Crystal, Symmetry, Functional, Result
Na2BeSnCl6, "R3, no. 146", r²SCAN with spin–orbit coupling, valence spin splitting 3 meV; conduction spin splitting 50 meV; conduction spin splitting coefficient α 0.25 eV Å
LiTlY2Cl8, "P2/m, no. 10", r²SCAN with spin–orbit coupling, valence spin splitting 0.00 meV; valence spin splitting coefficient α 0.00 eV Å; conduction spin splitting 0.00 meV; conduction spin splitting coefficient α 0.00 eV Å
RhAs2, "P2_1/c, no. 14", r²SCAN with spin–orbit coupling, valence spin splitting 0.00 meV; valence spin splitting coefficient α 0.00 eV Å; conduction spin splitting 0.00 meV; conduction spin splitting coefficient α 0.00 eV Å
Rb7NaZn2O6, P-1, r²SCAN with spin–orbit coupling, valence spin splitting 0.00 meV; valence spin splitting coefficient α 0.00 eV Å; conduction spin splitting 0.00 meV; conduction spin splitting coefficient α 0.00 eV Å
KCl5, Cm, r²SCAN with spin–orbit coupling, valence spin splitting 0.00 meV; conduction spin splitting 1 meV
LiSr2SiO4F, "P2_1/m, no. 11", r²SCAN with spin–orbit coupling, valence spin splitting 0.00 meV; valence spin splitting coefficient α 0.00 eV Å; conduction spin splitting 0.00 meV; conduction spin splitting coefficient α 0.00 eV Å
In6TeO12, "R-3, no. 148", r²SCAN with spin–orbit coupling, valence spin splitting 0.00 meV; valence spin splitting coefficient α 0.00 eV Å; conduction spin splitting 0.00 meV; conduction spin splitting coefficient α 0.00 eV Å
Ta4Ni5Sn5, "I-4, no. 82", r²SCAN with spin–orbit coupling, valence spin splitting 12 meV; valence spin splitting coefficient α 0.17 eV Å; conduction spin splitting 0.00 meV; conduction spin splitting coefficient α 0.07 eV Å
PaRhSbH, "P3m1, no. 156", r²SCAN with spin–orbit coupling, valence spin splitting 12 meV; valence spin splitting coefficient α 0.15 eV Å; conduction spin splitting 170 meV
Ba3LaInS6, R-3c, r²SCAN with spin–orbit coupling, valence spin splitting 0.00 meV; valence spin splitting coefficient α 0.00 eV Å; conduction spin splitting 0.00 meV; conduction spin splitting coefficient α 0.00 eV Å
Ca3MoO6, "P2_1/c, no. 14", r²SCAN with spin–orbit coupling, valence spin splitting 0.00 meV; valence spin splitting coefficient α 0.00 eV Å; conduction spin splitting 0.00 meV; conduction spin splitting coefficient α 0.00 eV Å
CsCl-type MgO, -, r²SCAN with spin–orbit coupling, valence spin splitting 0.00 meV; valence spin splitting coefficient α 0.00 eV Å; conduction spin splitting 0.00 meV; conduction spin splitting coefficient α 0.00 eV Å